{"formula": "Fm-3m LiCl(100) on Pnma Sr2Sn(001)", "xc": "r²SCAN+rVV10", "work of separation [J/m²]": 0.400, "shortest distance across [Å]": 2.73, "interface dipole [eV]": -0.229}